{"formula": "InGaNAs", "sg": "Pmc21, No. 26", "xc": "vdW-DF3-opt1", "volume [A^3/atom]": 18.7}
{"formula": "VPt5", "sg": "Cmmm", "xc": "r²SCAN", "electronic density of states near the Fermi level (within about 0.2 eV) [states/eV per atom]": 1.053, "spin polarization near E_F [%]": 28.40, "maximum local spin moment [Bohr magnetons]": 1.478}
{"formula": "Cs2CaCl2I2", "sg": "I4/mmm, No. 139", "case": "-1.5% uniaxial strain along [100]", "xc": "GGA-PBEsol", "volume [A^3/atom]": 39.0}
{"formula": "hcp Rh", "sg": "P63/mmc, No. 194", "xc": "LDA", "remark": "doubtful", "mean magnitude of the group velocity on the Fermi surface [10⁵ m/s]": 4.030}
{"formula": "GaPO4", "sg": "F-43m", "xc": "MACE-MPA-0 (machine-learned potential)", "E_form [eV per atom]": -2.25, "measured": "GaPO4 (trigonal, P3121): formation enthalpy -2.441 eV/atom"}
{"formula": "2H-NbS2", "sg": "P63/mmc, No. 194", "case": "+1% uniaxial strain along [11-20]", "xc": "rVV10", "electronic density of states near the Fermi level (within about 0.2 eV) [states/eV per atom]": 0.971, "strain energy [meV/atom]": 0.916, "uniaxial stress (+ tensile, − compressive) [GPa]": 1.409}
{"formula": "CsKBe2Br6", "sg": "Cm, No. 8", "case": "-1.5% biaxial strain in the (100) plane", "xc": "r²SCAN", "strain energy [meV/atom]": 1.816, "average in-plane stress (tensile positive) [GPa]": -0.622}
{"formula": "BeCdSn2Sb2As2", "sg": "Fmm2, No. 42", "xc": "r²SCAN", "calculated density [g/cm³]": 5.558, "mean nearest-neighbour (NN) spacing [Å]": 2.473, "length of lattice vector a [Å]": 8.666, "b [Å]": 8.676, "cell length c [Å]": 11.96, "mean shortest distance from As to any other atom [Å]": 2.280}